Simulation summary

## crystalline Mo3Zn on top of a-Al2O3
r²SCAN results
remark: a learned potential made the glass; this method failed its lab check
effective work function: 4.315 eV

## Rh(111) on Si-ended La2SiO5(010) (X1 oxyorthosilicate structure)
r2SCAN+rVV10 results
remark: this method failed a lab check: a work of adhesion's change between two substrates
interface separation energy: 1.15 J/m^2
Wad (capped at 2γ_metal): 1.15 J/m^2
Young contact angle θY: 125 degrees